First-principles data

amorphous InGaZnO4, O atom (bonded to 2 In and 2 Ga at 1.91 to 2.24 Å), defect-free, quenched sample 2; r2SCAN with semicore states (remark: such values missed their lab check; a learned potential made the glass); ¹⁷O quadrupole coupling constant (C_Q): 2.03 MHz